First-principles data

crystal & system & theory & remark & parent bulk phase energy with the monoclinic (P21/c) bulk set to zero [meV per cation] \\
\hline
unsupported 8-cation-layer Hf$_{0.5}$Zr$_{0.5}$O$_{2}$ (101) slab cleaved from the centrosymmetric orthorhombic Pbcn phase & indexed with a = 4.9 Å, b = 5.7 Å, c = 5.2 Å, alternating Hf/Zr layers, no adsorbates & HSE06 on r2SCAN+rVV10 geometries & not checked against measurements & 84.1 \\
a free-standing (001) film of 4 cation layers cut from polar orthorhombic (Pca21) HfO2 & polar axis c, 1×2 cell, with 1 × (O²⁻ added on the positive face and O²⁻ taken off on the negative face) per 52 Å² cell, faces named by its polarization as cut & PBEsol on r2SCAN+rVV10 geometries & not checked against measurements & 60.0 \\
vacuum-separated ZrO$_{2}$ (111) slab containing 5 cation planes and constructed from the non-centrosymmetric orthorhombic structure (space group Pca2_1) & polar axis along c, 2 O per surface replaced by 2 F each, per 46 Å² cell & LDA on r2SCAN+rVV10 geometries & not checked against measurements & 40.1 \\